Computed values

When KMnCl3 [P4/mbm] is calculated with r²SCAN+U, the mean atomic volume is 25 A^3/atom.